{"compound": "silicon carbide", "space_group": "P63mc, #186", "system": "vanadium occupying the silicon site at a single Shockley fault with (4,2) stacking on the (0001) plane, 6H stacking, Zhdanov indices ordered towards the Si face, total charge +1 e", "method": "PBEsol on r2SCAN geometries", "remark": "not checked against measurements", "dopant segregation energy at the site closest to the fault plane, taken from the side of the polar fault with the lower dopant energy, negative values meaning segregation is favored [eV]": 0.011, "minimum segregation energy over sites near the planar fault, for the side of the polar fault on which the defect has the lower energy, negative if bound to the fault [eV]": -0.008}